Q: What does PBEsol give for a neutral vacant Rh site in Ba1 Ge2 Pd1 Rh1 [I-4m2, No. 119] (simulation box of 25 atoms)?
A: The DOS near E_F (about ±0.4 eV) is 0.496 states/eV per atom.

Task: estimate the GAM result for NaAg3ZrSe4 [P-43m].
Answer: computed band gap E_g 1.22 eV

Task: estimate the HSE06 result for a (110) thin film of Bi1 Ga1 Ge2 (film thickness ~8 Å) (remark: doubtful: this k-mesh is coarse for a metal).
Answer: work function φ 4.31 eV

Task: estimate the r2SCAN result for a neutral vacant N site (next to 5 Hf and 1 Zr) in ordered Hf1.5Zr0.5N [C2/m, No. 12] (simulation box of 36 atoms).
Answer: DOS near E_F (about ±0.4 eV) 0.598 states/eV per atom

Q: What does optB88-vdW give for a Ni dopant on a Sn site in Ir1 Sn2 [Fm-3m, No. 225] (1/16 substitution)?
A: The DOS near E_F (about ±0.4 eV) is 0.505 states/eV per atom.

Task: estimate the HSE06 result for neutral Nb on the Zr site (site 1 of 2) in N5 Nb1 Ti2 Zr2 [R3m, No. 160] (40-atom cell, μ_i = μ_i(pure element)) (remark: doubtful: it includes the strain energy of another functional's geometry).
Answer: defect formation energy 1.25 eV

Q: What does HSE06 give for a Lu dopant on a Pt site in LT-TiPtGe (1/8 substitution) (remark: doubtful: it includes the strain energy of another functional's geometry)?
A: The substitution energy is 2.09 eV.

Q: What does r²SCAN+SOC give for a neutral vacant C site (next to 2 Ti, 3 V and 1 Zr) in C6 Ti2 V3 Zr1 [P-1, No. 2] (24-atom cell, μ_i = μ_i(pure element)) (remark: doubtful: it includes the strain energy of another functional's geometry)?
A: The defect formation energy is 0.40 eV.

Q: What does r2SCAN give for Al1 Pt1 Ta1 [F-43m, No. 216]?
A: The electron effective mass is 0.18 mₑ.

Task: estimate the r2SCAN result for the Fe1 Sb1 Zr1 (11-20) surface [P63mc, No. 186] (10.8 Å thin film).
Answer: computed band gap E_g 0.00 eV

Task: estimate the LDA result for Al1 Co2 Ru1 [Fm-3m, No. 225] (remark: doubtful: it includes the strain energy of another functional's geometry).
Answer: heat of formation -0.10 eV atom⁻¹

Q: What does PBEsol give for Fe5 Mn1 [P6/mmm, No. 191]?
A: The computed band gap E_g is 0.00 eV.